Calculated properties

1. Ag (space group Fm-3m, no. 225), freestanding 0.24-nm-thick (111)-oriented thin film, 1 atomic layer, 300 K, current along [1-21]: PBEsol on rescaled r2SCAN geometries (remark: not checked against measurements) ballistic conductance per unit width at E − EF = -0.2 eV 2.84 G₀/nm, ballistic conductance per unit width at E − EF = -0.1 eV 2.88 G₀/nm, ballistic conductance per unit width at E − EF = +0.1 eV 2.95 G₀/nm, ballistic conductance per unit width at E − EF = +0.2 eV 2.99 G₀/nm
2. Os (space group P63/mmc, no. 194), freestanding 0.86-nm-thick (0001)-oriented thin film, 4 atomic layers, 300 K, current along [1-100]: RPBE on rescaled r2SCAN geometries (remark: not checked against measurements) ballistic Landauer conductance per width 16.0 G₀/nm, ballistic conductance per unit cross-sectional area 1.43 ×10¹⁵ S/m², (G_bal/A)/(G_bal/A)_bulk 1.28, bulk-normalized conductivity (CRTA, same τ as bulk) 1.09
3. CoSi (space group P213, no. 198), freestanding 0.51-nm-thick (111)-oriented thin film, 8 atomic layers, unlike faces with the top one Co-terminated and cut 0.71 Å above the next Si layer, 300 K, current along [10-1]: r²SCAN (remark: not checked against measurements; a lower magnetic state may have been missed; magnetic here, unlike the bulk, perhaps spuriously; functionals differ widely on its moments) ballistic Landauer conductance per width 1.48 G₀/nm, ballistic conductance per unit cross-sectional area 0.226 ×10¹⁵ S/m², (G_bal/A)/(G_bal/A)_bulk 3.43, bulk-normalized conductivity (CRTA, same τ as bulk) 6.14, ratio of majority-spin to total ballistic conductance 100 %
4. TiN (space group Fm-3m, no. 225), freestanding 0.45-nm-thick (110)-oriented thin film, 3 atomic layers, 300 K, current along [1-10]: PBEsol on rescaled r2SCAN geometries (remark: not checked against measurements) ballistic conductance per unit width at E − EF = -0.2 eV 5.02 G₀/nm, ballistic conductance per unit width at E − EF = -0.1 eV 5.28 G₀/nm, ballistic conductance per unit width at E − EF = +0.1 eV 6.30 G₀/nm, ballistic conductance per unit width at E − EF = +0.2 eV 6.99 G₀/nm
5. RuAl (space group Pm-3m), free-standing 1.05 nm thick (110) film, 5 atomic layers, with 7.9 F atoms/nm² adsorbed in an ordered layer on the top face, 300 K, current along [1-10]: r²SCAN (remark: not checked against measurements; magnetic here, unlike the bulk, perhaps spuriously; functionals differ widely on its moments) ballistic Landauer conductance per width 10.0 G₀/nm, ballistic conductance per unit cross-sectional area 0.736 ×10¹⁵ S/m², (G_bal/A)/(G_bal/A)_bulk 0.541, bulk-normalized conductivity (CRTA, same τ as bulk) 0.357, ratio of majority-spin to total ballistic conductance 41 %, ballistic conductance ratio G/G_clean (same crystallographic direction) 0.804
6. Cu (space group Fm-3m, no. 225), freestanding 3.1-nm-thick (111)-oriented thin film, 15 atomic layers, 300 K, current along [1-21]: RPBE on rescaled r2SCAN geometries (remark: not checked against measurements) ballistic conductance per unit width at E − EF = -0.2 eV 41.6 G₀/nm, ballistic conductance per unit width at E − EF = -0.1 eV 42.0 G₀/nm, ballistic conductance per unit width at E − EF = +0.1 eV 42.6 G₀/nm, ballistic conductance per unit width at E − EF = +0.2 eV 42.7 G₀/nm
7. Mo2N (space group I41/amd, no. 141), freestanding 0.4-nm-thick (001)-oriented thin film, 6 atomic layers, 300 K, current along the more conductive in-plane <100> axis: r²SCAN (remark: not checked against measurements) ballistic conductance per unit width at E − EF = -0.2 eV 3.45 G₀/nm, ballistic conductance per unit width at E − EF = -0.1 eV 3.41 G₀/nm, ballistic conductance per unit width at E − EF = +0.1 eV 5.07 G₀/nm, ballistic conductance per unit width at E − EF = +0.2 eV 4.96 G₀/nm
8. Ir (space group Fm-3m), free-standing 1.78 nm thick (111) film, 8 atomic layers, with 7.8 O atoms/nm² adsorbed in an ordered layer on the top face, 300 K, current along [10-1]: RPBE on rescaled r2SCAN geometries (remark: not checked against measurements) ballistic Landauer conductance per width 31.5 G₀/nm, ballistic conductance per unit cross-sectional area 1.36 ×10¹⁵ S/m², (G_bal/A)/(G_bal/A)_bulk 0.681, bulk-normalized conductivity (CRTA, same τ as bulk) 0.474, ballistic conductance ratio G/G_clean (same crystallographic direction) 0.802